LDA run on tetrataenite (FeNi), (110)-oriented surface, d_slab = 3.5 Å finished: density of states N(E) averaged over approximately E_F ± 0.2 eV = 1.076 states/eV per atom, spin polarization near E_F = -58.66 %, highest spin moment of any atom = 2.904 μB
PBEsol+D3(BJ) run on hexagonal trilithium bismuthide (Li₃Bi) (space group P6₃/mmc), neutral vacant Li site (11-fold site), 24-atom supercell, Li-rich conditions finished: formation energy = 1.5 eV
GGA-PBEsol run on Pt₂Mo, (001) thin film, roughly 12 Å in thickness, outermost Pt sites occupied by Pd finished: work function = 5.2 eV
PET-MAD-S 1.6 (machine-learned potential) run on Al4Hf2C5 (space group R-3m) finished: volume = 12 Å^3/atom
GGA-PBE run on CdZnSn2O6 (space group R3) finished: conduction-band effective mass = 0.17 m_e
r²SCAN run on tetragonal IrWO₄ (space group I4₁md), substitutional Sb on the Ir site, 12.5% Sb doping finished: lattice constant a = 6.516 Å, length of lattice vector c = 6.353 Å, mean dopant–neighbour distance over the 6 closest atoms = 2.167 Å, relative variation of the volume per atom = 1.536 %
GGA-PBE run on orthorhombic Al₂GaInAs₂Sb₂ (space group Fmm2) finished: formation energy per atom = -0.2 eV per atom
PBE+D3(BJ) run on rhombohedral InBP₂(112̄0) (space group R3m), d_slab = 3.6 Å finished: EA = 4.2 eV